Task: estimate the r²SCAN result for substitutional oxygen on the carbon site (OC) in monoclinic TiTa2C2 in C2/c, no. 15 (1 in 12).
Answer: lattice constant a 5.371 Å, lattice constant b 9.282 Å, lattice constant c 5.380 Å, mean distance from the doped site to its 6 nearest neighbours 2.213 Å and change in volume per atom -0.642 %

Task: estimate the PET-MAD-S 1.6 (machine-learned potential) result for a neutral missing iridium atom (VIr) in rhombohedral IrRh in R-3m, no. 166 (32-atom cell, Rh-rich).
Answer: formation energy 1.92 eV

Task: estimate the MS1 result for neutral silicon on the palladium site (SiPd) (11-fold site) in hexagonal BaPd6Si4 in P-6m2, no. 187 (33-atom cell, from the pure elements) (remark: doubtful: it includes the strain energy of another functional's geometry).
Answer: formation energy 2.49 eV

Task: estimate the DFT-LDA result for a (001)-oriented slab of La3RhSe2 (about 9 Å thick (on the ordered crystal's own axes), with S for the outermost Se).
Answer: density of states within about 0.2 eV of the Fermi level 0.701 states/eV per atom

Task: estimate the r²SCAN result for substitutional cobalt on the aluminum site (CoAl) (site 3 of 3) in tetragonal Sc2GaAl3N6 in P4mm, no. 99 (1 in 12).
Answer: substitution energy 3.26 eV

Task: estimate the BEEF-vdW result for a neutral carbon interstitial defect (C(i)) in monoclinic La2ZnSi in P21/m, no. 11 (32-atom cell).
Answer: density of states within about 0.4 eV of the Fermi level 0.957 states/eV per atom

Task: estimate the MACE-MPA-0 (machine-learned potential) result for Pt2Ni8Ga in C2/m.
Answer: formation energy -0.14 eV per atom

Q: What does DFT-LDA give for Li substituting for Sn in Ruddlesden-Popper Ba2SnO4 in I4/mmm (1 in 5)?
A: The net spin moment of the cell is 3 μB and the largest spin moment on one atom is 0.441 μB.

Q: What does GGA-PBEsol give for Na substituting for Ba in Ba4SrAu2O8 in I4/mmm (1 in 12)?
A: The substitution energy is 3.36 eV.

Task: estimate the DFT-LDA result for As substituting for P in Ag2CuPS4 in I-4 (1 in 4) (remark: doubtful: it includes the strain energy of another functional's geometry).
Answer: substitution energy 0.88 eV

Q: What does DFT-LDA give for a neutral missing antimony atom (VSb) (4-fold site) in trigonal Ba3Mg2Cu2Sb4 in P-3m1, no. 164 (44-atom cell, from the pure elements) (remark: doubtful: it includes the strain energy of another functional's geometry)?
A: The formation energy is 3.43 eV.

Q: What does MS1 give for a (100)-oriented tetragonal HfZrCN surface in I-4m2, no. 119 (11.5 Å film) (remark: doubtful)?
A: The work function is 2.65 eV.

Q: What does WC give for a (110)-oriented tetragonal TaCo4Al5 surface in P4/mmm, no. 123 (8.0 Å film) (remark: doubtful: it includes the strain energy of another functional's geometry)?
A: The surface energy is 2.44 J/m².

Task: estimate the SevenNet-0 (machine-learned potential) result for the (111) surface of VCr in Fd-3m (6.6 Å film).
Answer: surface energy 3.21 J/m²

Task: estimate the r²SCAN result for a (110)-oriented tetragonal VN surface in I41md, no. 109 (6.6 Å film).
Answer: surface energy 3.30 J/m²

Q: What does vdW-DF-cx give for substitutional gallium on the gold site (GaAu) in tetragonal Hf5Co2Au in I4/mcm, no. 140 (1 in 4) (remark: doubtful: it includes the strain energy of another functional's geometry)?
A: The substitution energy is 0.26 eV.